Calculated properties

Formula; Space group; Functional; Remark; Result
TlCdFBr2; P21/m; DFT-LDA; -; volume 25.5 Å³ per atom
SiBr4; I-42m; DFT-LDA; without LO-TO splitting; highest zone-center phonon 468 cm⁻¹